Calculated properties

| formula | symmetry | case | theory | remark | result |
|---|---|---|---|---|---|
| monoclinic Ge8SiSn7 | Cm | neutral missing germanium atom (V_{Ge}) (site 5 of 8), 48-atom cell | r²SCAN | doubtful: a label or description may not fit the structure that was computed | density of states within about 0.4 eV of the Fermi level 0.172 states/eV per atom |
| (10-10) rhombohedral yttrium silver aluminum germanide YAgAl4Ge2 surface | R-3m | 4.9 Å film | DFT-LDA | - | work function 4.52 eV |
| rhombohedral Ti-Mo compound Ti2Mo5 | R-3m | - | PBEsol+DMFT | - | largest lasting moment of a d shell in the paramagnet 0.106 μB; largest instantaneous moment of a d shell 1.761 μB; mass enhancement of the quasiparticles 1.118 |
| La3B2N4 | Immm | (100) surface, 3.6 Å film | SevenNet-0 (machine-learned potential) | - | surface energy 0.49 J/m2 |
| MnFe11Pt2Pd2 | Amm2 | - | GGA-PBEsol | - | density of states within about 0.4 eV of the Fermi level 1.193 states/eV per atom; spin polarisation near the Fermi level -28.16 %; largest spin moment on one atom 3.226 μB |
| monoclinic CdHg5S2Se2Te2 | C2 | - | Stillinger-Weber (force field) | - | shear modulus (Hill average) 18.71 GPa; Young's modulus (Hill average) 49.98 GPa; highest zone-centre vibration of the computed cell 341.6 cm⁻¹; energy of mixing from Cd3SSeTe and Hg3SSeTe in the Imm2 structure -8.773 meV/atom; Poisson's ratio (Hill average) 0.336; longitudinal speed of sound in a polycrystal 3.138 km/s |
| TiIrCuAl | F-43m | (110) surface, 6.4 Å film | HISS+SOC | - | computed band gap 0.00 eV |
| (100) orthorhombic platinum tin selenide PtSnSe surface | Pca21 | 6.3 Å film | HSE | - | electron affinity 4.19 eV |
| Sc4CuAg3O8 | R-3m | - | HSE | - | formation energy -2.46 eV/atom |
| (001) monoclinic barium platinum phosphide Ba4PtP surface | C2/c | 9.5 Å film | GGA-PBEsol | - | surface energy 0.32 J/m2 |
| (010) orthorhombic cesium thallium copper chloride CsTlCu2Cl4 surface | I222 | 11.9 Å film | DFT-LDA | - | ionization potential 5.87 eV |
| orthorhombic Ba-Mg-In compound Ba6Mg2In | Fmmm | - | GGA-PBEsol | - | elastic Debye temperature 140.4 K |
| (101) tetragonal Nb-Au compound NbAu4 surface | I4/mmm | 8.6 Å film | GGA-PBEsol | - | work function 4.87 eV |
| tetragonal Mn-Fe-Pt-Ni compound Mn2Fe3Pt2Ni3 | P4mm | gold incorporated on the nickel sublattice (Au_{Ni}) (site 2 of 3), 16.7% Au | AM05 | not the ground state | density of states within about 0.4 eV of the Fermi level 0.989 states/eV per atom; spin polarisation near the Fermi level -43.77 %; net spin moment of the cell 36.45 μB; largest spin moment on one atom 3.608 μB |
| Ru2CoAg | P3m1 | - | r²SCAN | without LO-TO splitting | highest zone-center phonon 282 cm-1 |
| orthorhombic gold tin antimonide AuSn4Sb3 | Pmn21 | neutral tin antisite on the gold site (Sn_{Au}), 32-atom cell, from the pure elements | HSE | doubtful: it includes the strain energy of another functional's geometry | formation energy 1.49 eV |
| monoclinic Mg-La-Sc compound Mg9LaSc2 | C2/m | zirconium incorporated on the scandium sublattice (Zr_{Sc}), 1 in 6 | SevenNet-0 (machine-learned potential) | - | substitution energy 0.47 eV |
| Cu2HgSiSe2Te2 | Fmm2 | - | r²SCAN | - | formation energy -0.24 eV/atom |
| (100) orthorhombic titanium molybdenum silicide Ti2Mo3Si3 surface | Ibam | 9.6 Å film | r2SCAN+D3(BJ) | - | work function 3.94 eV |
| orthorhombic Ca-Zn compound Ca3Zn4 | Immm | - | PET-MAD-S 1.6 (machine-learned potential) | - | bulk modulus 34 GPa |
| orthorhombic zirconium ruthenium palladium silicide Zr2Ru3PdSi3 | Amm2 | - | r2SCAN+D3(BJ) | - | density of states within about 0.2 eV of the Fermi level 0.630 states/eV per atom |
| orthorhombic tantalum telluride TaTe5 | Cmcm | neutral missing tellurium atom (V_{Te}) (6-fold site), 36-atom cell, Ta-rich | optB88-vdW | doubtful: it includes the strain energy of another functional's geometry | formation energy 0.03 eV |
| (001) monoclinic Co-Ni-Al compound Co2Ni3Al2 surface | C2/m | 11.2 Å film | WC | - | work function 3.77 eV |
| rhombohedral Mg3Pb4S3Se4 | R3m | neutral lead antisite on the magnesium site (Pb_{Mg}) (site 3 of 3), 42-atom cell | HSE | - | computed widest gap near the Fermi level 0.874 eV; computed gap between filled and empty levels 0.874 eV |